Calculated properties

According to rev-vdW-DF2, an ordered monolayer of the thiol C12H23F3S (R-SH → RS* + ½ H2, R = 12,12,12-trifluorododecyl) on bare Co(0001) (3.17 molecules per nm², 1 per cell) (remark: this kind of calculation missed its lab check; such changes were mostly too negative) has a change in work function on coating of -0.97 eV. At the HSE06 on r2SCAN geometries level, an In atom (bonded to 5 O and 1 H; to 6 O without the defect; 2.24 Å from the defect) at an O vacancy holding two H (charge +2; as one H on metal and a hydroxyl; the missing O was bonded to 3 In and 1 Zn; nearest metals Zn at 1.9 Å, In at 2.2 Å, In at 2.2 Å, In at 2.7 Å and Zn at 3.3 Å) in a-In-Zn-O (cation ratio In:Zn = 1:1) (remark: such values missed their lab check, which had only other elements; a learned potential made the glass; the structure isn't a minimum in HSE06) shows a quadrupole coupling C_Q of ¹¹⁵In of -174 MHz. At the r²SCAN level, an O atom (bonded to 2 In and 2 Zn; 3.06 Å from the defect) at an O vacancy holding one H (charge -1; as H on metal; the missing O was bonded to 1 In, 2 Ga and 1 Zn; nearest metals Ga at 1.3 Å, In at 1.7 Å, Zn at 2.7 Å, Ga at 3.1 Å and Zn at 3.3 Å) in a-In–Ga–Zn–O with cation ratio In:Ga:Zn = 2:1:3 (remark: not checked against measurements; a learned potential made the glass; metals trap two of the electrons, and in HSE06 such forms are almost never as stable as charge +1; without the cell's charged background, about 0.2 eV higher per unit of positive charge; with the core hole its sign may differ) shows an initial-state O 1s binding-energy shift (relative to its element's mean in the defect-free film) of -0.04 eV and an initial-state O 1s binding-energy shift (relative to the same atom without the defect) of -0.12 eV. According to PBE0-D3(BJ)/SMD//B3LYP-D4, the aqueous cleavage of the Si-O bond of SiF3-OSi(OH)3 (a cluster model of SiO2) by water (helped by H3PO4) (3 further explicit waters, etchant at 1 mol/L, an alternative to the lowest path found, associative path) (remark: this method missed its lab check; rough, as a constrained structure stands in for a saddle) has a Gibbs energy barrier at 25 °C (largest rise from the reactants or any minimum reached first) of 44.3 kJ/mol. According to LAK + a Boltzmann-Landauer line model, a polycrystalline CsCl-type RhAl interconnect line with no liner (trench twice as deep as wide, 295 K, diffuse walls, grains as long as the conductor is wide) (remark: not checked against measurements; some of the line model's inputs missed their lab checks; the grain boundaries' resistance may not be converged) has a resistance per length (8 nm wide trench) of 6150 Ω/μm, a resistance per length (10 nm wide trench) of 3210 Ω/μm, a resistance per length (15 nm wide trench) of 992 Ω/μm, a resistance per length (20 nm wide trench) of 435 Ω/μm and a resistance per length (50 nm wide trench) of 33.6 Ω/μm. According to ωB97M-V/SMD//B3LYP-D4, the aqueous cleavage of the Si-O bond of SiF2-O in the ring SiF2O(SiH2O)3 (a cluster model of SiO2) by F⁻ (3 further explicit waters, etchant at 1 mol/L, associative path) (remark: this method missed its lab check; the change with temperature is unreliable) has a Gibbs energy barrier at 80 °C (largest rise from the reactants or any minimum reached first) of 54.2 kJ/mol and a log10 of the Eyring rate per bond in s⁻¹ (80 °C, 1 mol/L of etchant) of 4.9. At the B2GP-PLYP-D3(BJ)//ωB97X-D3(BJ) level, gaseous Si(OMe)3(OiPr) (name: isopropoxytrimethoxysilane) (remark: not checked against measurements) shows a vertical ionization energy of 10.34 eV and an adiabatic ionization energy of 9.33 eV. At the r2SCAN+rVV10 level, the reaction O-[C3H9Si]* + AlMe3 → O-AlMe2* + [C3H9Si]Me (AlMe3 = trimethylaluminium) at a full inhibitor layer of (dimethylamino)trimethylsilane (bound by SiMe3(NMe2) + H* → SiC3H9* + C2H7N; 2.8 per nm²), less one molecule per cell, on amorphous SiO2 film surface with an areal OH density of 4.1/nm² (1.45 nm² cell) (remark: not checked against measurements; one patch of a glass that a learned potential made; the slab has a lower form) shows a transition-state energy (relative to the separated reactants) of 1.11 eV, an activation barrier (from the adsorbed state) of 2.07 eV, a reaction energy (from the separated reactants to the adsorbed products) of -1.29 eV and a reaction energy (from the separated reactants to the separated products) of -0.93 eV. According to HSE06 on r2SCAN geometries, an O atom (bonded to 1 Ga and 2 Zn at 1.85 to 2.04 Å) in a-Ga-Zn-O (cation ratio Ga:Zn = 1:1) (defect-free, quenched sample 2) (remark: such values missed their lab check; a learned potential made the glass) has a quadrupole coupling C_Q of ¹⁷O of 4.36 MHz. At the RPBE on rescaled r2SCAN geometries level, a free-standing 0.75 nm thick (100) film of IrAl [Pm-3m] (5 atomic layers, both faces Al-terminated) shows a largest atomic magnetic moment of 0.09 μB, a lowest atomic magnetic moment (negative if opposed to the largest) of -0.09 μB and a net sum of the atomic magnetic moments (per 5-atom cell) of 0.00 μB. At the CCSD(T)//ωB97X-D3(BJ) level, the gas-phase dissociative ionization e⁻ + SiMe3Br → SiMe3⁺ + Br + 2 e⁻ (remark: not checked against measurements) shows a thermochemical threshold energy at 0 K of 10.56 eV. According to transition-state theory on rev-vdW-DF2//r2SCAN+rVV10, the reaction acetone → C3H5O* + H* (by C-H scission, on the surface's metal atoms) on bare TiN(100) (1.16 nm² cell, gas at 10 Pa) (remark: this method missed its lab check on sticking probabilities) has a Arrhenius activation energy of the reaction from the adsorbed state (250 °C) of 0.87 eV, a log10 of the rate constant of the reaction from the adsorbed state in s⁻¹ (250 °C) of 5.8, a log10 of the reverse rate constant in s⁻¹ (250 °C) of 5.3 and a log10 of the reaction probability per collision (250 °C) of -4.3.